* Rb3NpPu3Te8 in R-3m: r2SCAN+rVV10 mean Bader basin volume (Rb) 30.4 Å³, mean Bader basin volume (Np) 22.5 Å³, mean Bader basin volume (Pu) 23.5 Å³, mean Bader basin volume (Te) 50.1 Å³
* Mg4Au2Ga5 in P2/m: r²SCAN mean Bader basin volume (Mg) 6.3 Å³, mean Bader basin volume (Au) 27.8 Å³, mean Bader basin volume (Ga) 24.1 Å³
* Au₄Cu₂La in No. 139: r²SCAN mean Bader basin volume (La) 19.4 Å³, mean Bader basin volume (Cu) 13.0 Å³, mean Bader basin volume (Au) 21.0 Å³
* Mg₃N₄Re in No. 31: r²SCAN mean Bader basin volume (Mg) 5.4 Å³, mean Bader basin volume (Re) 13.2 Å³, mean Bader basin volume (N) 18.4 Å³
* Ba₂BiRh₄Sb₃ in No. 115: r²SCAN mean Bader basin volume (Ba) 25.1 Å³, mean Bader basin volume (Rh) 22.1 Å³, mean Bader basin volume (Bi) 24.5 Å³, mean Bader basin volume (Sb) 24.5 Å³
* BPdPt in No. 31: r²SCAN mean Bader basin volume (Pd) 15.3 Å³, mean Bader basin volume (Pt) 17.4 Å³, mean Bader basin volume (B) 6.0 Å³
* LiN₄Pu₂Sr in No. 63: r²SCAN mean Bader basin volume (Li) 2.7 Å³, mean Bader basin volume (Sr) 17.8 Å³, mean Bader basin volume (Pu) 16.5 Å³, mean Bader basin volume (N) 15.2 Å³
* Ag₅La in No. 191: r²SCAN mean Bader basin volume (La) 24.4 Å³, mean Bader basin volume (Ag) 20.6 Å³
* DyN₃O₉ in No. 14: r2SCAN+rVV10 mean Bader basin volume (Dy) 12.7 Å³, mean Bader basin volume (N) 5.7 Å³, mean Bader basin volume (O) 14.1 Å³
* Ca₃Ge₄Pd₄ in No. 217: r²SCAN mean Bader basin volume (Ca) 15.1 Å³, mean Bader basin volume (Pd) 22.5 Å³, mean Bader basin volume (Ge) 23.1 Å³
* Ba2Au5Ga3 in Ibam: r²SCAN mean Bader basin volume (Ba) 25.4 Å³, mean Bader basin volume (Au) 26.4 Å³, mean Bader basin volume (Ga) 16.6 Å³
* Al₄Au₅ in No. 71: r²SCAN mean Bader basin volume (Au) 24.0 Å³, mean Bader basin volume (Al) 7.2 Å³
* praseodymium disilicate in No. 14: r²SCAN mean Bader basin volume (Pr) 17.4 Å³, mean Bader basin volume (Si) 2.8 Å³, mean Bader basin volume (O) 16.1 Å³
* NdOs4Sb12 in Im-3: r²SCAN mean Bader basin volume (Nd) 22.2 Å³, mean Bader basin volume (Os) 21.7 Å³, mean Bader basin volume (Sb) 25.1 Å³
* GeHgNa₂S₄ in No. 82: r2SCAN+rVV10 mean Bader basin volume (Na) 10.5 Å³, mean Bader basin volume (Hg) 24.9 Å³, mean Bader basin volume (Ge) 13.0 Å³, mean Bader basin volume (S) 34.2 Å³
* Ni₄Zn₉Zr₁₁ in No. 65: r²SCAN mean Bader basin volume (Zr) 15.9 Å³, mean Bader basin volume (Ni) 17.5 Å³, mean Bader basin volume (Zn) 19.4 Å³